According to PBEsol, a neutral vacancy on the indium sublattice (site 6 of 6) in AsIn$_6$N$_5$ (P3m1) (36-atom cell, from the pure elements) has a defect formation enthalpy ΔH$_f$ of 4.80 eV.
At the PBEsol level, a neutral W-on-Pt antisite (next to 9 Pt and 3 W) in WPt5 (R32) (24-atom cell, Pt-rich) shows a defect formation enthalpy ΔH$_f$ of 1.43 eV.
At the r²SCAN level, a neutral P-on-Sb antisite in Sr4SbP2 (I-42d) (28-atom cell, from the pure elements) shows a defect formation enthalpy ΔH$_f$ of -0.15 eV.
At the r2SCAN+D3(BJ) level, a neutral selenium antisite on the sulfur site (next to 3 Ti) in SSe$_3$SnTi (P3m1) (36-atom cell, from the pure elements) shows a defect formation enthalpy ΔH$_f$ of 0.34 eV.
At the WC level, a neutral Al vacancy (2-fold site) in FeAl5 (I4/mcm) (24-atom cell, Al-rich) (remark: doubtful: it includes the strain energy of another functional's geometry) shows a defect formation enthalpy ΔH$_f$ of 2.08 eV.
At the PBEsol level, neutral interstitial fluorine in cesium hexafluoroiridate(IV) (Fm$\bar{3}$m) (36-atom cell, from the pure elements) shows a defect formation enthalpy ΔH$_f$ of -0.10 eV.
According to TPSS, a neutral O vacancy in KLi6IrO6 (R-3m) (28-atom cell, from the pure elements) (remark: doubtful: it includes the strain energy of another functional's geometry) has a defect formation enthalpy ΔH$_f$ of 3.99 eV.
At the r2SCAN+SOC level, a neutral vacancy on the carbon sublattice (next to 3 Hf and 3 Ta) in As$_2$C$_2$HfTa$_3$ (P3m1) (32-atom cell, from the pure elements) shows a defect formation enthalpy ΔH$_f$ of 2.85 eV.
At the PET-OMat-S (machine-learned potential) level, a neutral yttrium antisite on the gallium site in GaSi$_2$Y$_2$ (P4/mbm) (30-atom cell, from the pure elements) shows a defect formation enthalpy ΔH$_f$ of 0.46 eV.
At the r2SCAN+D3(BJ)-ATM level, a neutral vacancy on the oxygen sublattice (site 1 of 4) in MgO$_7$Zn$_6$ (Imm2) (28-atom cell, from the pure elements) shows a defect formation enthalpy ΔH$_f$ of 5.18 eV.
According to PBEsol, a neutral vacancy on the nitrogen sublattice (site 4 of 4) in CHf$_4$N$_4$Nb (Cm) (30-atom cell, from the pure elements) has a defect formation enthalpy ΔH$_f$ of 3.38 eV.
According to MACE-MPA-0 (machine-learned potential), a neutral interstitial boron atom in CrPd$_9$Ta$_2$ (P4/mmm) (24-atom cell, from the pure elements) has a defect formation enthalpy ΔH$_f$ of 0.82 eV.
At the r²SCAN level, a neutral vacancy on the oxygen sublattice (site 4 of 4) in Ir$_2$O$_8$TiW (Cmm2) (24-atom cell, from the pure elements) shows a defect formation enthalpy ΔH$_f$ of 4.02 eV.
At the PBEsol level, a neutral vacancy on the carbon sublattice (site 3 of 6) in C$_3$Si$_2$ (Cm) (50-atom cell, Si-rich) shows a defect formation enthalpy ΔH$_f$ of 3.55 eV.
According to PBEsol, a neutral vacancy on the antimony sublattice (next to 4 Ga) in AlAs$_2$Ga$_4$Sb$_3$ (Cm) (30-atom cell, from the pure elements) has a defect formation enthalpy ΔH$_f$ of 2.77 eV.
According to HSE06, a neutral vacancy on the aluminum sublattice (site 1 of 4) in Al$_7$Cu (P4/mmm) (32-atom cell, Al-rich) (remark: doubtful: it includes the strain energy of another functional's geometry) has a defect formation enthalpy ΔH$_f$ of 0.73 eV.
According to optB88-vdW, a neutral Ba vacancy (4-fold site) in Ba4MgIn (P4/mmm) (24-atom cell, from the pure elements) (remark: doubtful: it includes the strain energy of another functional's geometry) has a defect formation enthalpy ΔH$_f$ of 1.49 eV.
According to r²SCAN, a neutral interstitial hydrogen atom in Al$_2$Y$_3$ (P4/mbm) (30-atom cell, Al-rich) has a defect formation enthalpy ΔH$_f$ of -1.00 eV.
At the HSE06 level, a neutral vacancy on the gold sublattice in AgAuK$_2$O$_4$ (Amm2) (32-atom cell, from the pure elements) shows a defect formation enthalpy ΔH$_f$ of 4.53 eV.
At the PBEsol level, a neutral arsenic antisite on the aluminum site (next to 3 As and 1 Sb) in Al$_6$As$_5$Sb (C222) (24-atom cell, from the pure elements) shows a defect formation enthalpy ΔH$_f$ of 1.93 eV.
At the PBEsol level, a neutral vacancy on the copper sublattice (next to 4 Cu and 4 Pt) in Ba$_2$Cu$_5$Pt$_5$ (Pmmm) (24-atom cell, from the pure elements) shows a defect formation enthalpy ΔH$_f$ of 1.56 eV.
According to optB88-vdW, a neutral calcium antisite on the iridium site in Ca$_2$Ir$_3$Ti (P6$_3$/mmc) (36-atom cell, from the pure elements) (remark: doubtful: it includes the strain energy of another functional's geometry) has a defect formation enthalpy ΔH$_f$ of 2.77 eV.
At the SevenNet-l3i5 (machine-learned potential) level, a neutral vacancy on the tantalum sublattice (site 1 of 2) in C$_6$HfNb$_3$Ta$_2$ (P3m1) (48-atom cell, from the pure elements) shows a defect formation enthalpy ΔH$_f$ of 5.12 eV.
According to PBEsol, a neutral F interstitial in Nb2AsP (Pc) (32-atom cell, from the pure elements) has a defect formation enthalpy ΔH$_f$ of -1.07 eV.
At the PET-OMat-S (machine-learned potential) level, a neutral vacancy on the germanium sublattice in Ge$_2$Pt$_4$Sr (P4$_2$/mnm) (28-atom cell, from the pure elements) shows a defect formation enthalpy ΔH$_f$ of 1.83 eV.
According to r²SCAN, neutral interstitial phosphorus in Al$_2$As$_6$Ga$_5$P (I$\bar{4}$m2) (28-atom cell, from the pure elements) has a defect formation enthalpy ΔH$_f$ of 3.13 eV.
At the r²SCAN level, a neutral Mg vacancy in CsRbMgSn (Amm2) (32-atom cell, from the pure elements) shows a defect formation enthalpy ΔH$_f$ of 1.45 eV.
According to r²SCAN, a neutral Co-on-Si antisite (site 3 of 5) in CoNi4Si10 (C2/m) (45-atom cell, from the pure elements) has a defect formation enthalpy ΔH$_f$ of 0.62 eV.
At the r²SCAN level, a neutral Zr vacancy in ZrNbCN (P3m1) (36-atom cell, from the pure elements) shows a defect formation enthalpy ΔH$_f$ of 4.88 eV.
At the MACE-MPA-0 (machine-learned potential) level, a neutral vacancy on the nitrogen sublattice (next to 4 Ti and 2 Zr) in CrN$_4$Ti$_2$Zr (P4/mmm) (32-atom cell, from the pure elements) shows a defect formation enthalpy ΔH$_f$ of 2.67 eV.
At the r²SCAN level, a neutral vacancy on the carbon sublattice (next to 3 Hf and 3 Nb) in C$_3$Hf$_2$Nb$_2$ (P$\bar{1}$) (35-atom cell, from the pure elements) shows a defect formation enthalpy ΔH$_f$ of 2.75 eV.
According to HSE06, a neutral vacancy on the silicon sublattice (site 3 of 7) in GeSi$_{11}$ (R3) (48-atom cell, Si-rich) (remark: doubtful: it includes the strain energy of another functional's geometry) has a defect formation enthalpy ΔH$_f$ of 4.30 eV.